Calculated properties

| Compound | Symmetry | Case | Functional | Remark | Result |
|---|---|---|---|---|---|
| tetragonal V<sub>2</sub>NbGa<sub>2</sub> intermetallic | P4/mbm | - | SevenNet-0 (machine-learned potential) | doubtful: it relaxed to a cell whose proportions differ from the given one's by over 8% | volume 15.2 Å³ per atom |
| RuFeCoGa | P-42m | - | HSE06 | doubtful: it includes the strain energy of another functional's geometry | energy of formation -0.36 eV per atom |
| tetragonal Ru<sub>3</sub>Ag<sub>2</sub>NiAl<sub>2</sub> intermetallic | P4/mmm | constrained to the Ru<sub>3</sub>Ir<sub>2</sub>NiAl<sub>2</sub> lattice | PBEsol | - | density of states within about 0.2 eV of the Fermi level 1.084 states/eV per atom; spin polarisation near the Fermi level 0.16 %; largest spin moment on one atom 0.882 μB |
| tetragonal HfPd<sub>2</sub>Cu intermetallic | I4/mmm | - | HSE06 | doubtful: it includes the strain energy of another functional's geometry | energy of formation -0.76 eV per atom |
| orthorhombic YGe<sub>3</sub> (yttrium germanide) | Cmcm | at a pressure of 6 GPa | SevenNet-l3i5 (machine-learned potential) | - | volume 19.6 Å³ per atom |
| trigonal Cu<sub>2</sub>SrGeSb<sub>2</sub> | P-3m1 | - | PET-MAD-S 1.6 (machine-learned potential) | - | lowest optical phonon at the zone centre (negative if imaginary) -36.51 cm⁻¹ |
| orthorhombic Mg<sub>2</sub>TiO<sub>4</sub> (magnesium orthotitanate) | Imma | - | MACE-MPA-0 (machine-learned potential) | - | volume 11.1 Å³ per atom |
| SrFeBi2O6 | R3 | - | r2SCAN | - | volume 14.7 Å³ per atom |